DFT results

* amorphous InZnO_x (In/Zn = 5/1), O atom (neighbours Zn at 1.98 Å (which has 5 O), Zn at 2.02 Å (4 O), In at 2.11 Å (6 O), In at 2.40 Å (6 O)), quenched, defect-free, sample ID 7: r²SCAN (remark: not checked against measurements; a learned potential made the glass) initial-state O 1s binding-energy shift (relative to its element's mean in the defect-free film) -0.12 eV